Computed values

Crystal, Space group, Functional, Remark, Hole mobility at 300 K (along c) [cm²/(V s)]
CdGeN2 (cadmium germanium nitride), "I-42d, no. 122", PBEsol on HSE06 bands+SOC, doubtful, 33.25